First-principles data

r2SCAN predicts that an interstitial O2 molecule in amorphous InGaZnO4 of low density (5.24 g/cm³) (at a site beside a void where it rests at charge 0 as a triplet O2 molecule, with O bonded to no metal, and O bonded to no metal) (remark: a learned potential made the glass; not checked against measurements, and a related check on crystals missed; one site in one model; includes a lasting rearrangement of the glass; in a larger cell the conduction band may take its electrons) has an effective correlation energy U of 0.40 eV. r2SCAN gives a Si vacancy near the interface of SiO2 on the polar faces of 4H-SiC (model 4) (3.8 Å into the 4H-SiC from interface 2, the C face, (000-1), of 4H-SiC against SiO2, at a site bonded to 4 C) (remark: one site in one model; the same calculation in HSE06 missed its lab check) an effective correlation energy U (charge -2) of 0.47 eV and an effective correlation energy U (charge -3) of 0.48 eV.